Simulation summary

compound & space group & system & theory & remark & result \\
\hline
Cu2O(100) with 5.6 bridging OH per nm² (a model of copper's native oxide) & - & reaction O-H* + SiMe3(NMe2) → O-SiMe3* + HNMe2 (SiMe3(NMe2) = (dimethylamino)trimethylsilane), 1.43 nm² cell, gas at 10 Pa & transition-state theory on rev-vdW-DF2//r2SCAN+rVV10 & this method missed its lab check on sticking probabilities & log10(r$_{net}$ / s⁻¹) per site at 150 °C, competing reactions neglected -2.1; log10(r$_{net}$ / s⁻¹) per site at 250 °C, competing reactions neglected -2.0; log10(r$_{net}$ / s⁻¹) per site at 350 °C, competing reactions neglected -1.9; log10(r$_{net}$ / s⁻¹) per site at 450 °C, competing reactions neglected -1.9 \\
substitutional nitrogen impurity (N_O) in an amorphous oxide of In and Zn in the atomic ratio 2:1 & - & charge +1, as N bonded to an O, with O bonded to Zn at 2.02 Å, In at 2.09 Å, and N bonded to In at 2.11 Å, In at 2.15 Å, In at 2.27 Å & r²SCAN & a learned potential made the glass & O–N bond length 1.502 angstrom; highest local vibrational mode frequency of the defect (harmonic, frozen host) 827 cm⁻¹; AIM charge q(O) of that atom -0.92 e; AIM charge q(N) of that atom -0.85 e \\
CH3C(CH)OH adsorbed on Mo(110) & - & - & rev-vdW-DF2 & - & net charge of the adsorbed species by Bader analysis -0.98 e; adsorption-induced work function shift Δφ for a surface area of 1.12 nm² per adsorbate -0.47 eV; highest-frequency harmonic mode of the adsorbate 3450 cm⁻¹ \\
short-circuited WN/wz-Al$_{0.67}$Sc$_{0.33}$N/WN heterostructure (W-terminated electrodes, all layers (0001)-oriented) & - & abrupt-interface single-domain slab with 8 cation planes, minority cations forming ordered zigzag chains, film lattice imposed in plane on NiAs-type WN & PBEsol with a finer k-mesh on r2SCAN+rVV10 geometries & the same calculation in HSE06 missed its lab check & n-type SBH (polarization away from the interface) 0.42 eV; electron Schottky barrier height with polarization pointing toward the interface 1.24 eV; Φ$_p$ (P pointing away from the interface) 2.45 eV; Schottky barrier for holes Φ$_{Bp}$ (P toward the contact) 1.62 eV \\
β-Si$_3$N$_4$(0001) (6.0 NH$_2$/nm², 6.0 NH/nm²) & - & Si atom (in Cl5Si2; bonded to 3 Cl and Si) of the adsorbed product of the step N-H* + Si2Cl6 → N-Si(SiCl3)Cl2* + HCl (SiCl3 = trichlorosilyl), areal coverage of 0.67 per square nanometer & r2SCAN+rVV10 & the product may have lower forms & minimum Si–Cl bond length 2.04 angstrom; max. Si-Cl bond distance 2.06 angstrom; internuclear distance of the silicon-silicon bond 2.34 angstrom; height along the surface normal, measured from the adsorbate-free slab's topmost heavy atom 3.1 angstrom \\
cubic iridium & Fm$\bar{3}$m & freestanding 1.11-nm-thick (111)-oriented thin film, 5-atomic-layer slab, ordered F adsorption on the top side at a coverage of 7.8 × 10¹⁴ atoms/cm² & r²SCAN & this method missed its lab check on elements' work functions & electron work function W, mean of the top and bottom sides 6.56 eV \\
RuOCp adsorbed on Ru(10-15) & - & - & rev-vdW-DF2 & - & net charge of the adsorbed species by Bader analysis -0.62 e; adsorption-induced work function shift Δφ for a surface area of 1.35 nm² per adsorbate -0.40 eV; highest-frequency harmonic mode of the adsorbate 3117 cm⁻¹ \\
clean (10$\bar{1}$0)-oriented slab of wurtzite ZnO & - & reaction Zn* + In(CH3)3(g) → [1 In in Zn's place, with 1 CH3 adsorbed]* + Zn(CH3)2(g) at a top Zn atom (originally bonded to 3 O), periodic surface cell, 1.34 nm² in area & r2SCAN+rVV10 & not checked against measurements & reaction energy of the conversion -0.99 eV \\
W(110) (clean surface) & - & dichlorobis(cyclopentadienyl)hafnium adsorbed on a full inhibitor layer of butanethiol (bound by BuSH → C4H9* + S* + ½ H2; 2.7 per nm²), 1.48 nm² of surface per supercell & transition-state theory on rev-vdW-DF2//r2SCAN+rVV10 & not checked against measurements; with estimated vibrations & Arrhenius desorption activation energy of the intact molecule at 250 °C 0.67 eV; log10(k$_{des}$/s⁻¹) for molecular desorption at 150 °C 9.6; log10(k$_{des}$/s⁻¹) for molecular desorption at 250 °C 11.2; log10(k$_{des}$/s⁻¹) for molecular desorption at 350 °C 12.2 \\
an extra Be atom in amorphous SiO2 & - & charge 0, mean over cells & r²SCAN & a learned potential made the glass; an electronic state is unsure & Bader charge of Be at the transition state of migration 1.01 e; total magnetisation at the diffusion saddle point 0 μ_B; nearest-neighbor distance of Be at the transition state of migration 1.79 angstrom; network deformation energy of the glass in the activated state of the diffusion hop 5.01 eV \\
gas-phase reaction SnH2(NH2Me) → SnH2 + MeNH2 & - & - & ωB97M-V//PBE0-D3(BJ) & not checked against measurements & enthalpy of bond dissociation at 298 K 95.2 kJ/mol; Gibbs free energy change of the reaction at 298 K and 1 bar 54 kJ/mol; Gibbs free energy change of the reaction at 500 K and 1 bar 26 kJ/mol; Gibbs free energy change of the reaction at 700 K and 1 bar -1 kJ/mol \\
bilayer of α-In2Se3 (fourfold side down) in AbBcA CbBaC stacking & - & bottom-up stacking notation, uppercase anions & r2SCAN+rVV10 & rough, as the gap is nearly or fully closed; a layer's own planes slip at some shifts, so it may keep its form only by symmetry & perpendicular distance between facing atomic planes of neighbouring layers 3.099 angstrom; rigid-layer shear mode frequency 12.1 cm⁻¹; rigid-layer breathing mode frequency 21.1 cm⁻¹ \\